First-principles data

ScRhCuAl (space group F-43m) | r2SCAN | reflectivity (450 nm): 40 % | reflectivity (550 nm): 32 % | reflectivity (633 nm): 51 % | reflectivity (650 nm): 54 %
IrPd₅ (space group Cmmm) | r2SCAN | reflectivity (450 nm): 71 % | reflectivity (550 nm): 75 % | reflectivity (633 nm): 76 % | reflectivity (650 nm): 77 %
Al₂BaGe₂ (space group I4/mmm) | r2SCAN | reflectivity (450 nm): 51 % | reflectivity (550 nm): 47 % | reflectivity (633 nm): 42 % | reflectivity (650 nm): 41 %
La₂Pd₂Zn (space group P4/mbm) | r2SCAN | reflectivity (450 nm): 44 % | reflectivity (550 nm): 53 % | reflectivity (633 nm): 60 % | reflectivity (650 nm): 61 %
AgPd₇Te₂ (space group I4/mmm) | r2SCAN | reflectivity (450 nm): 56 % | reflectivity (550 nm): 61 % | reflectivity (633 nm): 58 % | reflectivity (650 nm): 58 %
CCoTh₂ (space group Cmcm) | r2SCAN | reflectivity (450 nm): 55 % | reflectivity (550 nm): 56 % | reflectivity (633 nm): 58 % | reflectivity (650 nm): 58 %
CuSb₂Sr (space group P4/nmm) | r2SCAN+rVV10 | reflectivity (450 nm): 23 % | reflectivity (550 nm): 45 % | reflectivity (633 nm): 59 % | reflectivity (650 nm): 61 %
Ga₄Ir₂LaRu (space group R3̄m) | r2SCAN | reflectivity (450 nm): 48 % | reflectivity (550 nm): 45 % | reflectivity (633 nm): 49 % | reflectivity (650 nm): 50 %
Hf2GeSb (space group P63/mmc) | r2SCAN | reflectivity (450 nm): 43 % | reflectivity (550 nm): 48 % | reflectivity (633 nm): 44 % | reflectivity (650 nm): 43 %
LaSe₆Sr₅ (space group C2/m) | r2SCAN+rVV10 | reflectivity (450 nm): 16 % | reflectivity (550 nm): 12 % | reflectivity (633 nm): 10 % | reflectivity (650 nm): 9 %
B₄HfZr (space group P6/mmm) | r2SCAN | reflectivity (450 nm): 51 % | reflectivity (550 nm): 52 % | reflectivity (633 nm): 53 % | reflectivity (650 nm): 54 %
RhS₄Ti₂ (space group C2/m) | r2SCAN | reflectivity (450 nm): 35 % | reflectivity (550 nm): 41 % | reflectivity (633 nm): 46 % | reflectivity (650 nm): 47 %
In₇Mg₄Sn (space group P1̄) | r2SCAN | reflectivity (450 nm): 89 % | reflectivity (550 nm): 88 % | reflectivity (633 nm): 87 % | reflectivity (650 nm): 87 %
MgPtZn2 (space group Pnma) | r2SCAN | reflectivity (450 nm): 58 % | reflectivity (550 nm): 62 % | reflectivity (633 nm): 67 % | reflectivity (650 nm): 67 %
Ge₅Sc₂ (space group Pmmn) | r2SCAN | reflectivity (450 nm): 56 % | reflectivity (550 nm): 59 % | reflectivity (633 nm): 65 % | reflectivity (650 nm): 65 %
AgCLa₂ (space group Cmcm) | r2SCAN | reflectivity (450 nm): 44 % | reflectivity (550 nm): 53 % | reflectivity (633 nm): 51 % | reflectivity (650 nm): 51 %
hollandite Ir₄KO₈ (space group I4/m) | r2SCAN | reflectivity (450 nm): 15 % | reflectivity (550 nm): 14 % | reflectivity (633 nm): 25 % | reflectivity (650 nm): 28 %
Ni₃Rh₃V₂ (space group Pmmm) | r2SCAN | reflectivity (450 nm): 70 % | reflectivity (550 nm): 70 % | reflectivity (633 nm): 70 % | reflectivity (650 nm): 70 %
EuZn₅ (space group P6/mmm) | r2SCAN | reflectivity (450 nm): 62 % | reflectivity (550 nm): 57 % | reflectivity (633 nm): 58 % | reflectivity (650 nm): 58 %
AlAuCaIn (space group Cmc2₁) | r2SCAN | reflectivity (450 nm): 61 % | reflectivity (550 nm): 53 % | reflectivity (633 nm): 56 % | reflectivity (650 nm): 56 %
Cu₂PdY₃ (space group Cmmm) | r2SCAN | reflectivity (450 nm): 31 % | reflectivity (550 nm): 44 % | reflectivity (633 nm): 50 % | reflectivity (650 nm): 52 %
Au₆MgZn₂ (space group P3̄m1) | r2SCAN | reflectivity (450 nm): 63 % | reflectivity (550 nm): 75 % | reflectivity (633 nm): 85 % | reflectivity (650 nm): 86 %
LaPd₆Ti (space group P4/mmm) | r2SCAN | reflectivity (450 nm): 54 % | reflectivity (550 nm): 52 % | reflectivity (633 nm): 61 % | reflectivity (650 nm): 60 %
Ge₂Pd₈Pt (space group C2/m) | r2SCAN | reflectivity (450 nm): 55 % | reflectivity (550 nm): 59 % | reflectivity (633 nm): 63 % | reflectivity (650 nm): 64 %